First-principles data

CaInCl3 in Cmcm, Zn substituting for In, 1 in 6 by r2SCAN+rVV10 -> lattice constant a 4.028 Å, lattice constant b 13.23 Å, lattice constant c 10.32 Å, change in volume per atom -0.375 %